Calculated properties

Li2PdGe2 (space group I4_1/amd)
functional: GGA-PBEsol
phonon-limited resistivity at 300 K along the best direction: 14.09 μΩ cm
ratio of the highest to the lowest resistivity by direction: 1.50
phonon-limited resistivity at 77 K by Ziman's formula: 2.65 μΩ cm
rise of the phonon-limited resistivity with temperature at 300 K: 0.36 % per K
Drude lifetime of the electrons at 300 K: 9.6 fs
plasma energy in PBEsol: 5.67 eV

YCuSn (space group P6_3mc)
functional: r²SCAN
volume: 21.5 Å³ per atom

ordered RbI3Br0.5Cl0.5 (space group P1)
functional: r2SCAN+rVV10
magnetic moment: 0.00 μB per atom

BaAl2Si2O8 (space group C2/c)
functional: r2SCAN, of the electrons alone, at long wavelengths
refractive index: 1.597
birefringence: 0.011
measured: refractive index 1.59 (celsian, at 589 nm, single value for birefringent crystal), size of the birefringence 0.01 (celsian, at 589 nm)

RbCuH2 (space group C2/c)
functional: HSE
computed least direct gap: 2.65 eV

BaPb (space group Cmcm)
functional: GGA-PBEsol
product of λ and the phonons' mean square energy: 14 meV²
logarithmic mean energy of the phonons that couple: 6.6 meV

LaBiTa2O8 (space group P1)
functional: HSE
computed least direct gap: 4.73 eV

Li2SrZrF8 (space group I-4)
functional: r²SCAN
electronic permittivity by r2SCAN: 2.25

Tl2Sr2O3 (space group I2_13)
functional: r²SCAN
formation energy: -1.88 eV per atom

AuSbI4 (space group C2/m)
functional: HSE
computed band gap: 2.12 eV

lutetium monosilicide (LuSi) (space group Cmcm)
functional: r²SCAN
magnetic moment: 0.00 μB per atom

MnMoN2 (space group P6_3/mmc)
functional: r²SCAN
formation energy: -0.65 eV per atom

Na2ZnSe2 (space group I-42d)
functional: r²SCAN
density: 3.90 g/cm³
energy above competing phases: 12 meV/atom
cohesive energy: 2.84 eV/atom

NbS2Cl2 (space group C2/m)
functional: r2SCAN+D3
computed band gap: 1.66 eV
measured: band gap 1.89 eV (single crystal, 298 K, indirect, optical absorption)

BaZn2Al2 (space group P4/nmm)
functional: r²SCAN
width of the hyperbolic range of photon energy: 0.00 eV
chroma C*: 2
lightness L*: 79
redness a*: 1
yellowness b*: 1
least plasma energy over polarisations: 4.61 eV

Ni3InSnS2 (space group R-3m)
functional: r²SCAN
formation energy: -0.42 eV per atom

La2ZnSb4 (space group P-4m2)
functional: r2SCAN+rVV10
formation energy: -0.95 eV per atom

CsCuHfTe3 (space group Cmcm)
functional: r2SCAN+rVV10
magnetic moment: 0.00 μB per atom

ErAlWO6 (space group P312)
functional: PET-OMat, Reuss's bound at 300 K (on a structure that the potential relaxed and DFT didn't)
Reuss bulk modulus at 300 K by a learned potential: 151 GPa

CaAg3(CN)5 (space group Pm)
functional: r²SCAN
volume: 21.4 Å³ per atom

LuMgPd2 (space group Fm-3m), wavelength: 633, thickness: 10
functional: GGA-PBEsol
mean absorption of a small sphere in water from 700 to 1350 nm: 2.6 μm² per μm³
mean ε2 of the transitions between bands from 800 to 2500 nm: 11.9

KMn2AsSe (space group I4mm), element: Mn
functional: r2SCAN+U+V (U and V by linear response)
largest moment of an atom by r2SCAN+U+V: 4.38 μB

Li6CuSi2 (space group P-3m1)
functional: r²SCAN
volume: 13.9 Å³ per atom

Li2CaSc3Al4 (space group P4/mmm)
functional: r²SCAN
density: 2.40 g/cm³
cohesive energy: 3.42 eV/atom
states at Fermi level: 0.496 per eV per atom

PbHfO3 (space group R3c)
functional: HSE
formation energy: -2.57 eV per atom

RbKPb2O3 (space group R32)
functional: HSE
magnetic moment: 0.00 μB per atom

SrZn2 (space group Imma)
functional: GGA-PBEsol
density: 5.37 g/cm³
states at Fermi level: 0.56 per eV per atom

LaPd2Al3 (space group P6/mmm)
functional: r²SCAN
highest vibration at Γ, without the longitudinal shift: 397 cm⁻¹
lowest optical vibration: 117 cm⁻¹
frequency of La in step with its own copies: 115 cm⁻¹

tin(II) bromide (SnBr2) (space group Pnma)
functional: rev-vdW-DF2
strongest Raman line above 50 cm⁻¹: 133 cm⁻¹
highest vibration at Γ, without the longitudinal shift: 167 cm⁻¹

Ba2BiSbBr2 (space group P-4m2)
functional: r2SCAN+rVV10
field gradient Vzz at Bi: -138.59 10²¹ V/m²
asymmetry η of the gradient at Bi: 0.00
frequency of ²⁰⁹Bi's highest NQR line: 235.7 MHz

Ca4AsCl5 (space group R-3m)
functional: r²SCAN
formation energy: -2.44 eV per atom

PtAuO4 (space group Cmmm)
functional: r²SCAN
density: 11.10 g/cm³
energy above competing phases: 163 meV/atom
cohesive energy: 3.62 eV/atom
states at Fermi level: 0.35 per eV per atom